Calculated properties

ScPdAgZn (F-43m, #216) by MACE-MPA-0 (machine-learned potential) -> volume 17.2 Å³/atom
HgBiOS (C2) by r²SCAN -> volume 21.6 Å³/atom